DFT results

HSE06 on r2SCAN geometries run on interstitial La atom in sp²-bonded a-BN, charge +1, mean over cells (remark: not checked against measurements; the glass is a bond-switching model; charge or spin leaves the guest in some cells; a lower path may be missing) finished: barrier to migrate 10 Å from its lowest site = 4.08 eV
HISS run on one added water molecule (whole or as two hydroxyls) in amorphous Ga-Zn oxide (Ga:Zn = 1:5), mean over sites beside voids (remark: a learned potential made the glass; not checked against measurements, and a related check on crystals missed) finished: energy as two hydroxyls less that as the whole molecule = -0.77 eV